Calculated properties

arsenic triselenide (As<sub>2</sub>Se<sub>3</sub>) [No. 12], chlorine interstitial defect by DD-RSH-CAM (remark: a lower state may be missing; not converged with the cell's size; this method missed its lab check) => transition level (+1/-1) above E<sub>v</sub> 0.57 eV, transition level (+1/-1) below E<sub>c</sub> 0.36 eV
F atom loss from gas-phase CF<sub>3</sub>CF=CHF to form CHFCFCF<sub>2</sub>, parent molecule: (Z)-1,2,3,3,3-pentafluoropropene by ωB97M-V//ωB97X-D3(BJ) (remark: not checked against measurements) => D_0 5.04 eV
glassy InGaZnO<sub>4</sub>, O atom (neighbours Ga at 1.93 Å (which has 6 O), Zn at 1.94 Å (5 O), In at 2.07 Å (5 O)), defect-free, quenched sample 5, 1 eV broadening, energy scale calibrated to ZnO's measured peak by r2SCAN with a full core hole (remark: not checked against measurements; a learned potential made the glass) => cross section at the 1st of 3 maxima in the O K-edge NEXAFS spectrum 1.16 Mb, O K-edge XAS peak cross-section (peak 2 of 3) 0.71 Mb, O K-edge absorption cross section at the 3rd of 3 peaks 0.39 Mb
gas-phase reaction CH3C(O)OH + Si(OH)3(Si(OH)3) → SiH(OH)3 + Si(OH)3(OC(O)(CH3)), second reactant: a molecular model of an oxygen vacancy, which is an Si-Si bond; surface modeled: silica by transition-state theory with Eckart tunneling on ωB97M-V//ωB97X-D3(BJ) (remark: not checked against measurements) => high-pressure-limit log₁₀(reaction efficiency per collision) at 100 °C -22.3, high-pressure-limit log₁₀(reaction efficiency per collision) at 200 °C -19.1, high-pressure-limit log₁₀(reaction efficiency per collision) at 300 °C -17.0, high-pressure-limit log₁₀(reaction efficiency per collision) at 400 °C -15.6
B adsorbed on Si-terminated CoSi<sub>2</sub>(111), 2.0 B atoms/nm², most stable site by rev-vdW-DF2 => B local vibrational mode (LVM) frequency, lowest of three, host frozen 314 1/cm, ν<sub>mid</sub>(B) (middle of 3 modes, fixed host) 322 1/cm, highest of the three vibrational frequencies of B (host atoms fixed) 560 1/cm
hydroxylated α-Al2O3(0001), with 15.3 bridging OH per nm², etch step *Al + *OH + HF(g) + NH3(g) → *Al-F + H2O(g) + NH3(g) (HF turning OH into H2O, with NH3 as the proton's relay), 1.37 nm² cell by RPBE//r2SCAN+rVV10 (remark: not checked against measurements; a surface atom is also pulled from its site) => net reaction energy including product desorption, relative to the separated reactants 0.74 eV, energy of reaction from the isolated reactants to the adsorbed products, without desorption 0.48 eV
wurtzite gallium nitride [No. 186], arsenic atom occupying a gallium lattice site, charge +2, atom: N with 1 As at 1.83 Å and 3 Ga at 2.04 to 2.05 Å, 1.8 Å from the defect by r²SCAN => N Bader charge q (ground state) -1.52 e, defect-induced change in the Bader charge on nitrogen 0.09 e
gas-phase reaction ZnH(vinyl) → ZnH + vinyl by a collision-limit estimate on CCSD(T)//PBE0-D3(BJ) (remark: not checked against measurements) => log10 of the upper-bound first-order rate constant (s⁻¹) in the high-pressure limit at 200 °C -21.0, log10 of the upper-bound first-order rate constant (s⁻¹) in the high-pressure limit at 300 °C -14.3, log10 of the upper-bound first-order rate constant (s⁻¹) in the high-pressure limit at 400 °C -9.5
amorphous mixed oxide of indium, gallium and zinc in the atomic proportions 1:3:2, Ga atom (bonded to 4 O; 1.99 Å from the defect) at an O vacancy holding one H (charge +1; as H on metal; the missing O was bonded to 3 Ga; nearest metals Ga at 1.7 Å, Ga at 1.9 Å, Ga at 2.0 Å, Zn at 3.5 Å and Zn at 3.5 Å) by LAK on r2SCAN geometries (remark: such values missed their lab check; a learned potential made the glass) => C_Q (e²qQ/h) of ⁷¹Ga 28.3 MHz
pair of neutral Si and Ta atoms in vacuum, lowest electronic state found, head-on collision, by centre-of-mass energy by scalar-relativistic MP2 (remark: not checked against measurements) => distance of closest approach at 300 eV 0.793 Å, distance of closest approach at 1000 eV 0.561 Å
MoSi2 [I4/mmm], (211) surface, outer planes as cut: Si/Mo/Si/Si at depths of 0.0/0.5/0.9/1.4 Å, axes: 3.2 × 3.2 × 7.9 Å by optB88-vdW//rev-vdW-DF2 (remark: not checked against measurements) => work function 4.7 eV; vs experiment: MoSi2 (I4/mmm): work function 4.73 eV
gas-phase dissociative electron attachment e⁻ + HfCl(NMe2)3 → HfCl(NMe2)2 + NMe2⁻ by B2GP-PLYP-D3(BJ)//ωB97X-D3(BJ) (remark: not checked against measurements) => reaction threshold energy from thermochemistry at 0 K 3.83 eV
bare Ir(111), surface Ir atom (bonded to 9 Ir, and to S of the adsorbate; 0.1 Å above the adsorbate-free surface's top heavy atom) beside intact adsorbed MeSH, coverage 0.98 per nm² by r2SCAN ΔSCF on r2SCAN+rVV10 geometries (remark: its lab check passed, but had no case like this) => binding energy of the Ir 4f7/2 photoemission line (zero at the Fermi level, calibrated using one measured line) 60.70 eV, Ir 4f7/2 core-level shift with respect to the substrate line -0.11 eV, Ir 4f7/2 initial-state shift vs. the substrate line -0.27 eV, core-hole screening contribution to the Ir 4f7/2 BE shift relative to the substrate signal 0.16 eV
gaseous C2F5CH2OH, name: 2,2,3,3,3-pentafluoro-1-propanol by ωB97X-D3(BJ) => Hirshfeld group charge of OH -0.04 e, Hirshfeld group charge of CH<sub>2</sub> 0.10 e, least positive Hirshfeld partial charge on a single carbon atom bearing no hydrogen 0.09 e, highest Hirshfeld (stockholder) charge on any C without a bound H 0.20 e, least positive Hirshfeld partial charge among the fluorine atoms -0.08 e, Hirshfeld charge of the most positive fluorine atom -0.07 e
gaseous TiCl4(PH3), name: tetrachloro(phosphine)titanium by binary-encounter-Bethe (BEB) theory on Hartree-Fock orbitals with an ωB97M-V threshold (remark: not checked against measurements; Hartree-Fock's electronic state may differ from DFT's) => σ<sub>ion</sub> (total, electron impact, 12 eV) 0.279 Å², σ<sub>ion</sub> (total, electron impact, 15 eV) 2.02 Å², σ<sub>ion</sub> (total, electron impact, 20 eV) 6.91 Å², σ<sub>ion</sub> (total, electron impact, 30 eV) 13.3 Å², σ<sub>ion</sub> (total, electron impact, 50 eV) 18.4 Å², σ<sub>ion</sub> (total, electron impact, 70 eV) 19.3 Å²
SiMe4 adsorbed on α-cristobalite SiO2(101) with 2.4 OSiMe3 and 2.4 OH per nm², coverage 0.61 per nm², intact by rev-vdW-DF2//r2SCAN+rVV10 (remark: not checked against measurements; distant slab atoms move, so it may depend on the cell's size; one of several forms of this termination) => E<sub>ad</sub> (negative values indicate attraction to the surface) -0.32 eV
Ru<sub>2</sub>Si [No. 62], randomly distributed Ru vacancies, 6.2 per 100 lattice sites, or 9% of the Ru sites by PBEsol => density of states at the Fermi level 0.82 states/(eV atom)
N on O's site in amorphous In-Ga-Zn oxide (In:Ga:Zn = 5:1:3), at an O site originally bonded to Zn at 1.99 Å, In at 2.08 Å, Zn at 2.12 Å, In at 2.19 Å by DD-PBE0 (remark: a learned potential made the glass; not checked against measurements, and a related check on crystals missed; a single hole may be bound too weakly; one site in one model; may include the glass's own relaxation) => donor level (+1/0) below E<sub>c</sub> 0.74 eV, acceptor level (0/-1) below E<sub>c</sub> 0.90 eV, donor level (+1/0) above E<sub>v</sub> 2.13 eV, acceptor level (0/-1) above E<sub>v</sub> 1.98 eV
pair of neutral Zr and Cd atoms in vacuum, lowest electronic state found, head-on collision, by centre-of-mass energy by scalar-relativistic Hartree-Fock (remark: not checked against measurements) => distance of closest approach at 1 eV 2.509 Å, distance of closest approach at 3 eV 2.207 Å, distance of closest approach at 10 eV 1.844 Å, distance of closest approach at 30 eV 1.515 Å, distance of closest approach at 100 eV 1.186 Å, distance of closest approach at 300 eV 0.930 Å
NMe3 adsorbed on Si(100)-(2×1), with one OH and one H on each dimer, and every OH on the same side of the row, coverage 0.85 per nm², intact by HSE06-D3//r2SCAN+rVV10 (remark: not checked against measurements) => E<sub>ad</sub> (negative values indicate attraction to the surface) -0.75 eV
amorphous GaZnO_x (Ga/Zn = 5/1), O atom (bonded to 3 Ga; 2.31 Å from the defect) at interstitial H (charge +1; as a hydroxyl; nearest metals Ga at 2.3 Å, Ga at 2.4 Å, Ga at 2.5 Å, Ga at 2.5 Å and Ga at 3.1 Å) by HSE06 on r2SCAN geometries (remark: such values missed their lab check; a learned potential made the glass) => C_Q (e²qQ/h) of ¹⁷O 4.78 MHz
gas-phase reaction Ga(OMe)3 + H2O → Ga(OH)(OMe)2 + MeOH by transition-state theory on r2SCAN-D4//PBE0-D3(BJ) (remark: not checked against measurements; the saddle lies below the separated products; the reactants first form a complex; the barrier from the reactants' complex may be much higher) => log10(k′/s⁻¹), with k′ the pseudo-first-order rate constant at 100 Pa co-reactant and 300 °C 6.4, log10(k′/s⁻¹), with k′ the pseudo-first-order rate constant at 100 Pa co-reactant and 400 °C 5.9
aluminum arsenide (AlAs) [No. 216], (111) ISF, with 2×10²⁰ free electrons per cm³ by PBEsol on r2SCAN geometries (remark: not checked against measurements) => planar fault energy 23.7 mJ/m²
amorphous mixed oxide of indium, gallium and zinc in the atomic proportions 2:1:3, Ga atom (bonded to 4 O at 1.83 to 1.88 Å), defect-free, quenched sample 1 by HSE06 on r2SCAN geometries (remark: such values missed their lab check; a learned potential made the glass) => C_Q (e²qQ/h) of ⁷¹Ga -20.4 MHz